When the gas-phase reaction N2H4 → 2 NH2 is calculated with CCSD(T)//PBE0-D3(BJ) (remark: not checked against measurements), the reaction enthalpy at 298 K is 266.5 kJ mol⁻¹. When the gas-phase oxidative addition Rh(CH2CHCH2)(CO) + Si2H6 → Rh(CH2CHCH2)(SiH3)2(CO) is calculated with PW6B95-D3(BJ)//ωB97X-D3(BJ) (remark: the same calculation in ωB97M-V missed its lab check on transition metals' reaction enthalpies; the bond is only partly broken in the product), the enthalpy of reaction at 298 K is -168.3 kJ mol⁻¹. When the gas-phase reaction SbEt3 + H2O → SbEt2(OH) + C2H6 is calculated with ωB97M-V//PBE0-D3(BJ) (remark: not checked against measurements), the reaction enthalpy at 298 K is -42.9 kJ mol⁻¹, the Gibbs energy change on reaction at 298 K and 1 bar is -47 kJ mol⁻¹, the Gibbs energy change on reaction at 500 K and 1 bar is -50 kJ mol⁻¹ and the Gibbs energy change on reaction at 700 K and 1 bar is -52 kJ mol⁻¹. We ran ωB97M-V//ωB97X-D3(BJ) on the gas-phase oxygen transfer Pt(CH3)2 + N2O → PtO(CH3)2 + N2 (remark: this method missed its lab check on transition metals' reaction enthalpies) and found that its enthalpy of reaction at 298 K is -87.5 kJ mol⁻¹, its ΔG_rxn (100 °C, 1 bar) is -86.5 kJ mol⁻¹, its ΔG_rxn (200 °C, 1 bar) is -86.6 kJ mol⁻¹, its ΔG_rxn (300 °C, 1 bar) is -87.0 kJ mol⁻¹ and its ΔG_rxn (400 °C, 1 bar) is -87.5 kJ mol⁻¹. When the gas-phase reaction Zr(OMe)4 + NH3 → Zr(NH2)(OMe)3 + MeOH is calculated with ωB97M(2)//PBE0-D3(BJ) (remark: not checked against measurements), the reaction enthalpy at 298 K is 78.9 kJ mol⁻¹. We ran PW6B95-D3(BJ)//ωB97X-D3(BJ) on the gas-phase ligand exchange PtF6 + BH3 → PtHF5 + BH2F (remark: not checked against measurements; a species has a lower, rearranged form; strong spin-orbit coupling is left out) and found that its enthalpy of reaction at 298 K is -254.6 kJ mol⁻¹. We ran PW6B95-D3(BJ)//ωB97X-D3(BJ) on the gas-phase proton-transfer reaction Ni(CH2CHCH2)2 + N2H4 → Ni(CH2CHCH2)(NH2NH) + CH3CHCH2 (remark: the same calculation in ωB97M-V missed its lab check on transition metals' reaction enthalpies) and found that its enthalpy of reaction at 298 K is 10.3 kJ mol⁻¹. We ran ωB97M(2)//PBE0-D3(BJ) on the gas-phase reaction SnH3(SMe) → SnH2 + MeSH (remark: not checked against measurements) and found that its reaction enthalpy at 298 K is 129.3 kJ mol⁻¹. When the gas-phase reaction AlEt2Cl → AlHEtCl + C2H4 is calculated with PBE0-D3(BJ) (remark: not checked against measurements), the reaction enthalpy at 298 K is 139.0 kJ mol⁻¹ and the ΔS of reaction at T = 298 K and p = 1 bar is 150 J/(mol K). When the gas-phase reaction Si2H6 + NH3 → SiH2(SiH3)(NH2) + H2 is calculated with r2SCAN-D4//PBE0-D3(BJ), the reaction enthalpy at 298 K is -27.3 kJ mol⁻¹. When the homogeneous gas reaction in which MoCl4 oxidatively adds CH3OH to afford MoH(CH3O)Cl4 is calculated with PW6B95-D3(BJ)//ωB97X-D3(BJ) (remark: the same calculation in ωB97M-V missed its lab check on transition metals' reaction enthalpies), the enthalpy of reaction at 298 K is 104.0 kJ mol⁻¹. When the gas-phase proton-transfer reaction MoF6 + CH3OH → Mo(CH3O)F5 + HF is calculated with r2SCAN-D4//ωB97X-D3(BJ) (remark: the same calculation in ωB97M-V missed its lab check on transition metals' reaction enthalpies), the enthalpy of reaction at 298 K is -29.4 kJ mol⁻¹. We ran ωB97M-V//ωB97X-D3(BJ) on the gas-phase silylation SiH2Cl2 + SiH2Cl2 → SiHCl2SiHCl2 + H2 (remark: not checked against measurements) and found that its enthalpy of reaction at 298 K is 21.7 kJ mol⁻¹, its ΔG_rxn (100 °C, 1 bar) is 37.9 kJ mol⁻¹, its ΔG_rxn (200 °C, 1 bar) is 42.6 kJ mol⁻¹, its ΔG_rxn (300 °C, 1 bar) is 47.0 kJ mol⁻¹ and its ΔG_rxn (400 °C, 1 bar) is 51.3 kJ mol⁻¹. We ran CCSD(T)//PBE0-D3(BJ) on the gas-phase reaction SiMe3(NHSiMe3) + NH3 → SiMe2(NH2)(NHSiMe3) + CH4 and found that its reaction enthalpy at 298 K is -67.5 kJ mol⁻¹. When the bimolecular gas-phase insertion step SiF2 + WOCl4 → WO(SiClF2)Cl3 is calculated with PW6B95-D3(BJ)//ωB97X-D3(BJ) (remark: the same calculation in ωB97M-V missed its lab check on transition metals' reaction enthalpies), the enthalpy of reaction at 298 K is -158.6 kJ mol⁻¹. When the gas-phase reaction SbH2(NCO) → SbH + HNCO is calculated with r2SCAN-D4//PBE0-D3(BJ) (remark: not checked against measurements), the reaction enthalpy at 298 K is 103.1 kJ mol⁻¹.